Task: estimate the DFT (PBEsol) result for a (001)-oriented Al4 Ni3 surface (space group C2/m, no. 12) (9.1 Å film).
Answer: mean distance to the nearest neighbour 2.379 Å, distance between the film's outermost nuclei 7.417 Å and shortest distance between two atoms 2.342 Å

Q: What does DFT (PBEsol) give for a (110)-oriented Mo1 N1 W1 surface (space group I4$_1$md, no. 109) (7.5 Å film)?
A: The mean distance to the nearest neighbour is 2.013 Å, the distance between the film's outermost nuclei is 6.372 Å and the shortest distance between two atoms is 1.902 Å.

Task: estimate the DFT (PBEsol) result for a (11$\bar{2}$0)-oriented C2 W1 Zr1 surface (space group P$\bar{6}$m2, no. 187) (6.2 Å film).
Answer: mean distance to the nearest neighbour 2.088 Å, distance between the film's outermost nuclei 4.837 Å and shortest distance between two atoms 2.009 Å

Q: What does DFT (PBEsol) give for a (100)-oriented C1 Ge2 Si3 surface (space group Imm2, no. 44) (9.0 Å film)?
A: The mean distance to the nearest neighbour is 2.046 Å, the distance between the film's outermost nuclei is 8.115 Å and the shortest distance between two atoms is 1.797 Å.

Q: What does r2SCAN meta-GGA give for a (100)-oriented B2 Fe1 surface (space group Pnma, no. 62) (4.8 Å film)?
A: The mean distance to the nearest neighbour is 1.768 Å, the distance between the film's outermost nuclei is 3.575 Å and the shortest distance between two atoms is 1.650 Å.

Q: What does DFT (PBE) give for the (010) surface of PtPdSi2 (space group Pmc21) (18.2 Å film)?
A: The mean distance to the nearest neighbour is 2.432 Å, the distance between the film's outermost nuclei is 17.04 Å and the shortest distance between two atoms is 2.394 Å.

Task: estimate the DFT (PBEsol) result for a (110)-oriented Co1 Fe2 Mn1 surface (space group P4mm, no. 99) (5.9 Å film).
Answer: mean distance to the nearest neighbour 2.366 Å, distance between the film's outermost nuclei 4.143 Å and shortest distance between two atoms 2.323 Å

Task: estimate the PBE+D3(BJ) result for a sheet of β-InSe (space group P63/mmc) (3 layers).
Answer: mean distance to the nearest neighbour 2.661 Å, height between the outermost atoms 22.12 Å and mean spacing of the layers 8.372 Å

Task: estimate the DFT (PBE) result for a (110)-oriented Al1 Si1 Y1 surface (space group Cmcm, no. 63) (11.2 Å film).
Answer: mean distance to the nearest neighbour 2.722 Å, distance between the film's outermost nuclei 10.47 Å and shortest distance between two atoms 2.606 Å

Task: estimate the DFT-LDA result for a (010)-oriented Cd1 I1 Sb3 Zn1 surface (space group Cc, no. 9) (15.0 Å film).
Answer: mean distance to the nearest neighbour 2.695 Å, distance between the film's outermost nuclei 14.38 Å and shortest distance between two atoms 2.568 Å

Task: estimate the DFT (PBEsol) result for the (100) surface of MnCoAs (space group Pmm2) (8.8 Å film).
Answer: mean distance to the nearest neighbour 2.341 Å, distance between the film's outermost nuclei 7.415 Å and shortest distance between two atoms 2.252 Å

Q: What does DFT (PBE) give for a (100)-oriented Hf1 O6 Sr2 Ti1 surface (space group I4/m, no. 87) (11.3 Å film)?
A: The mean distance to the nearest neighbour is 2.053 Å, the distance between the film's outermost nuclei is 10.49 Å and the shortest distance between two atoms is 1.770 Å.

Q: What does PBE+D3(BJ) give for a free-standing 2D crystal of Ge1 I3 Na1 (space group P2$_1$/m, no. 11) (1 layer)?
A: The mean distance to the nearest neighbour is 2.807 Å, the height between the outermost atoms is 4.744 Å, the lattice constant a is 6.282 Å and the lattice constant b is 8.400 Å.

Task: estimate the DFT (PBEsol) result for a (11$\bar{2}$0)-oriented C3 Ge1 Pb3 Sn1 surface (space group P3m1, no. 156) (5.9 Å film).
Answer: mean distance to the nearest neighbour 2.116 Å, distance between the film's outermost nuclei 4.857 Å and shortest distance between two atoms 1.292 Å

Task: estimate the DFT (PBEsol) result for a (0001)-oriented Au3 Ga4 In2 surface (space group P$\bar{3}$m1, no. 164) (10.8 Å film).
Answer: mean distance to the nearest neighbour 2.659 Å, distance between the film's outermost nuclei 8.895 Å and shortest distance between two atoms 2.604 Å

Task: estimate the DFT (PBEsol) result for a (110)-cut slab of As1 In1 (about 13 Å thick, with N for the outermost As).
Answer: mean distance to the nearest neighbour 2.395 Å, height between the outermost atoms 9.451 Å and distance from a replaced site to the nearest atom of the rest of the film 2.119 Å

Q: What does DFT (PBE) give for a (001)-oriented C3 Hf2 Ta1 surface (space group I4/mmm, no. 139) (6.9 Å film)?
A: The mean distance to the nearest neighbour is 2.232 Å, the distance between the film's outermost nuclei is 4.545 Å and the shortest distance between two atoms is 2.191 Å.

Q: What does DFT (PBE) give for a (001)-oriented C3 Hf1 Ta2 surface (space group Immm, no. 71) (4.8 Å film)?
A: The mean distance to the nearest neighbour is 2.211 Å, the distance between the film's outermost nuclei is 3.304 Å and the shortest distance between two atoms is 2.149 Å.

Task: estimate the DFT (PBE) result for the (001) surface of θ-Al2O3 (space group C2/m) (5.5 Å film).
Answer: mean distance to the nearest neighbour 1.769 Å, distance between the film's outermost nuclei 4.301 Å and shortest distance between two atoms 1.733 Å

Q: What does DFT (PBEsol) give for the (110) surface of MgZrRuGa (space group F-43m) (9.1 Å film)?
A: The mean distance to the nearest neighbour is 2.619 Å, the distance between the film's outermost nuclei is 8.248 Å and the shortest distance between two atoms is 2.573 Å.

Task: estimate the DFT (PBE) result for the (10-10) surface of wurtzite AlP (space group P63mc) (16.8 Å film).
Answer: mean distance to the nearest neighbour 2.356 Å, distance between the film's outermost nuclei 15.01 Å and shortest distance between two atoms 2.265 Å

Task: estimate the PBE+D3(BJ) result for a sheet of PbSnO2 (space group P4/nmm) (3 layers).
Answer: mean distance to the nearest neighbour 2.279 Å, height between the outermost atoms 12.35 Å and mean spacing of the layers 4.981 Å

Q: What does PBE+D3(BJ) give for a sheet of VSnSe4 (space group P2/m) (1 layer)?
A: The mean distance to the nearest neighbour is 2.546 Å, the height between the outermost atoms is 3.164 Å, the lattice constant a is 3.498 Å and the lattice constant b is 6.593 Å.

Q: What does DFT (PBE) give for a (110)-cut slab of Mg2 Si1 (about 11 Å thick, with Ca for the outermost Mg)?
A: The mean distance to the nearest neighbour is 2.761 Å, the height between the outermost atoms is 9.582 Å and the distance from a replaced site to the nearest atom of the rest of the film is 2.777 Å.

Task: estimate the DFT (PBEsol) result for the (0001) surface of trigonal Te (space group P3121) (10.0 Å film).
Answer: mean distance to the nearest neighbour 2.814 Å, distance between the film's outermost nuclei 7.330 Å and shortest distance between two atoms 2.741 Å

Task: estimate the DFT (PBEsol) result for a (10$\bar{1}$0)-oriented wurtzite HgTe surface (12.0 Å film).
Answer: mean distance to the nearest neighbour 2.773 Å, distance between the film's outermost nuclei 9.796 Å and shortest distance between two atoms 2.711 Å

Q: What does DFT (PBEsol) give for a (11$\bar{2}$0)-oriented Hf3 N4 Zr1 surface (space group R$\bar{3}$m, no. 166) (4.8 Å film)?
A: The mean distance to the nearest neighbour is 2.190 Å, the distance between the film's outermost nuclei is 3.072 Å and the shortest distance between two atoms is 2.167 Å.

Task: estimate the DFT (PBE) result for the (001) surface of pyrite-type PtSb2 (space group Pa-3) (13.1 Å film).
Answer: mean distance to the nearest neighbour 2.664 Å, distance between the film's outermost nuclei 11.23 Å and shortest distance between two atoms 2.647 Å

Q: What does DFT (PBE) give for a (11$\bar{2}$0)-cut slab of Bi (about 14 Å thick, with Ge for the outermost Bi)?
A: The mean distance to the nearest neighbour is 2.800 Å, the height between the outermost atoms is 10.48 Å and the distance from a replaced site to the nearest atom of the rest of the film is 2.848 Å.

Q: What does DFT-LDA give for a (010)-oriented O5 Ta2 surface (space group Cmmm, no. 65) (13.0 Å film)?
A: The mean distance to the nearest neighbour is 1.921 Å, the distance between the film's outermost nuclei is 10.94 Å and the shortest distance between two atoms is 1.872 Å.

Q: What does DFT (PBE) give for a (110)-oriented In2 N5 Sc2 Y1 surface (space group I4mm, no. 107) (7.0 Å film)?
A: The mean distance to the nearest neighbour is 2.248 Å, the distance between the film's outermost nuclei is 4.835 Å and the shortest distance between two atoms is 2.165 Å.

Q: What does DFT (PBEsol) give for a (010)-oriented Pt2 Sc1 Ta1 surface (space group Amm2, no. 38) (5.8 Å film)?
A: The mean distance to the nearest neighbour is 2.615 Å, the distance between the film's outermost nuclei is 4.616 Å and the shortest distance between two atoms is 2.557 Å.